Computed values

Crystal & Symmetry & Case & Theory & Remark & Axial ⁹¹Zr hyperfine coupling b (A∥ = a + 2b) [MHz] \\
\hline
monoclinic ZrO2 & P21/c, #14 & Ge dopant on a Zr site, charge +1, spin 1/2, about C1 symmetry, nucleus: Zr with 7 O at 2.03 to 2.22 Å, 2.21 Å from the atom with the most spin & r2SCAN on HSE06 geometries & the isotropic part lacks core polarization; in a test radical the isotropic part was over 25% off the all-electron value & -0.59 \\